Task: estimate the PET-OMat-S (machine-learned potential) result for Y2Sc4InN7 [R3m].
Answer: volume 13 Å3/atom

Task: estimate the PET-MAD-S 1.6 (machine-learned potential) result for Ta2Nb2CuAgAl10 [I4/mmm].
Answer: volume 16 Å3/atom